First-principles data

Compound & Symmetry & System & Theory & Remark & Result \\
\hline
Ir3In7 & Im-3m & neutral In interstitial, 40-atom cell & HSE & doubtful & total spin magnetic moment of the cell 1 Bohr magnetons \\
Sr6GeO8 & Fm-3m & In substituting for Sr, 8.33% In & GGA-PBEsol & doubtful & total spin magnetic moment of the cell 0.108 Bohr magnetons; largest single-site spin moment (m$_{max}$) 0.024 Bohr magnetons \\
orthorhombic Si (elemental silicon) & P222$_1$ & neutral interstitial H atom, simulation box of 72 atoms & r²SCAN & - & total spin magnetic moment of the cell 1 Bohr magnetons; largest single-site spin moment (m$_{max}$) 0.155 Bohr magnetons \\
rhombohedral CrF$_6$Mg & R$\bar{3}$ & Cr-site Fe, substitution level 1/4 & r2SCAN+rVV10 & - & total spin magnetic moment of the cell 10 Bohr magnetons; largest single-site spin moment (m$_{max}$) 3.533 Bohr magnetons \\
rhombohedral LiO$_3$U & R3c & Li-site Hg, substitution level 1/8 & GGA-PBEsol & - & total spin magnetic moment of the cell 7 Bohr magnetons; largest single-site spin moment (m$_{max}$) 0.803 Bohr magnetons \\
orthorhombic InN$_4$PZn$_2$ & Pmn2$_1$ & In-site Hg, substitution level 1/4 & r2SCAN+D3(BJ)-ATM & - & total spin magnetic moment of the cell 0.928 Bohr magnetons; largest single-site spin moment (m$_{max}$) 0.132 Bohr magnetons \\
hexagonal tungstic oxide & P6$_3$/mcm & neutral O vacancy (next to 1 W), simulation box of 24 atoms & GGA-PBEsol & doubtful & total spin magnetic moment of the cell 0.301 Bohr magnetons; largest single-site spin moment (m$_{max}$) 0.040 Bohr magnetons \\
M'-type yttrium orthotantalate & - & O-site N (3-fold site), doped with 12.5% nitrogen & GGA-PBEsol & - & total spin magnetic moment of the cell 1 Bohr magnetons; largest single-site spin moment (m$_{max}$) 0.480 Bohr magnetons \\
tetragonal AlBN$_2$ & P$\bar{4}$m2 & neutral N vacancy (next to 4 Al), simulation box of 32 atoms & MS1 & - & total spin magnetic moment of the cell 0.999 Bohr magnetons; largest single-site spin moment (m$_{max}$) 0.060 Bohr magnetons \\
CsGdS2 & P63/mmc & neutral Gd vacancy, 32-atom cell & PBEsol+SOC & doubtful: the run may have ended in a false, metastable or unconverged electronic or spin state & total spin magnetic moment of the cell 45.7 Bohr magnetons \\
scheelite-type strontium molybdate(VI) & - & Sr-site Ti, substitution level 1/8 & GGA-PBEsol & - & total spin magnetic moment of the cell 2 Bohr magnetons \\
tetragonal Ba$_3$Hf$_2$O$_7$ & I4/mmm & Hf-site Sc, substitution level 1/4 & HSE & doubtful & total spin magnetic moment of the cell 1 Bohr magnetons \\